Computed values

zirconium nickel silicide (ZrNi2Si2) in I4/mmm | r2SCAN, from the optical spectrum | intraband plasma frequency: 5.33 eV
potassium lithium zinc oxide (KLiZnO2) in P3m1 | r2SCAN meta-GGA | heat of formation: -1.67 eV atom⁻¹
TaLuPbBaO6 in R3 | HSE06 with spin-orbit coupling | fraction of the CBM spin texture along a single axis (HSE06): 56 % | spin splitting at the bottom of the conduction band with the HSE06 hybrid functional: 12 meV | HSE06 band gap including spin-orbit coupling: 4.59 eV | valence-band-edge spin splitting calculated with HSE06: 11 meV | HSE06 conduction-band-edge Rashba constant: 0.23 eV Å | overall uniaxial spin fraction at the conduction band minimum in HSE06: 43 %
La-Ir-Ga compound LaIrGa in I4_1md | isotropic Eliashberg theory in PBEsol | superconducting transition temperature from isotropic Eliashberg theory: 3.0 K
CaWO4 in I41/a | GGA-PBEsol | heat of formation: -2.70 eV atom⁻¹ [expt.: formation enthalpy -392.5 kcal/mol (298 K)]
AgTiF5 in Immm | r2SCAN meta-GGA | atomic volume: 15.8 Å^3/atom
lithium calcium tin selenide (Li2CaSnSe4) in I-42m | r2SCAN meta-GGA | static relative permittivity: 13.7
ZnSi(BO3)2 in R-3 | HSE06 hybrid DFT | calculated direct band gap: 7.29 eV | ρ: 4.25 g/cm^3 | formation energy ΔE_cp relative to the most competing phases: 125 meV per atom